Calculated properties

Calculations on TlAgHg2As2Se6 in I-42m with r2SCAN+rVV10 yield a theoretical density of 6.77 g/cm³, an energy above the convex hull of competing phases of 9 meV atom⁻¹ and a cohesive energy (E_coh) of 2.66 eV per atom.
With r2SCAN+rVV10, we obtain for ZnAlSbTe in R3m a formation energy from the elements of -0.4 eV per atom.
Calculations on Fe8Al18Si5 in R-3 with r2SCAN yield a theoretical density of 4.30 g/cm³, an energy above the convex hull of competing phases of 94 meV atom⁻¹ and a cohesive energy (E_coh) of 4.19 eV per atom.
Calculations on cubic Laves phase LuCo2 (spin-restricted) with r2SCAN yield a bulk modulus K of 162 GPa.
With r2SCAN, we obtain for Cu2Al3 in P-3m1 a bulk modulus K of 118 GPa.
Calculations on HgIn2Se2Br3 in P-1 with r2SCAN+rVV10 yield a bulk modulus K of 14 GPa.
With r2SCAN, we obtain for chalcopyrite-type CuFeSe2 a rigidity modulus of 21 GPa and an E-modulus of 58 GPa.
With r2SCAN, we obtain for Ag6Ge4Si4BP13 in I-4 a bulk modulus K of 84 GPa.
With perturbation theory (r2SCAN), we obtain for TlBiS4 in Ibca (temperature: 900, bands: hse06, carriers: electrons, doping: 19) an electronic dielectric constant supplied to AMSET of 10.9.
With perturbation theory (r2SCAN), we obtain for Na2InAlSn4 in P21 (temperature: 900, bands: hse06, carriers: electrons, doping: 19) an electronic dielectric constant supplied to AMSET of 19.2.
With a fit to the RPA's screening (on r2SCAN's bands), we obtain for Sb(BO3)(TeO3) in P3 a screening wavenumber of 1.39 Å⁻¹.
With r2SCAN, we obtain for Mg2SiO4 in R-3 a formation energy from the elements of -3.0 eV per atom. In experiments on Mg2SiO4 (Pnma), the formation enthalpy is -2174 kJ/mol (298 K).